| compound | case | method | remark | result |
|---|---|---|---|---|
| wurtzite AlN co-doped with Sr (4.17% of cation sites) and Zr (4.17% of cation sites) | 0 GPa, one Al44Sr2Zr2N48 quasirandom supercell, spatially uniform +P to −P switching through P6_3/mmc | PBEsol | not checked against measurements | transition-state energy for polarization switching, relative to the initial polar state 199.6 meV per formula unit; end-point energy difference of the switching path (final minus initial) at fixed dopant arrangement 11.9 meV per formula unit; P_sp (half the switching charge along c) 126.9 μC/cm2 |
| polar orthorhombic (Pca21) HfO2 with N on 1.56% of the anion sites and F on 1.56% of the anion sites | stress-free, Hf32O62NF cell, uniform polarization reversal through the tetragonal structure | HSE06 on r2SCAN+rVV10 geometries | not checked against measurements | transition-state energy for polarization switching, relative to the initial polar state 81.4 meV per formula unit |